Computed values

H-saturated Ge(100)-(2×1) dimer surface, one H per dimer atom, reaction Ge-H* + ZrCl4 → Ge-Cl* + ZrHCl3 (ligand's swap with surface hydrogen), 1.28 nm² cell
functional: r2SCAN+rVV10
bond distance of the new Ge-Cl bond in the product state: 2.19 Å

Si0.5Ge0.5(100)-(2×1), with one H on each dimer atom, etch step (*Ge)2(*SiH)Ge• + HCl(g) → (*Ge)2(*SiH)GeCl + H(g) (the dangling bond taking Cl from HCl), 1.22 nm² cell
functional: r2SCAN+rVV10
remark: one random arrangement of the alloy
product Ge-Cl bond length (new bond): 2.19 Å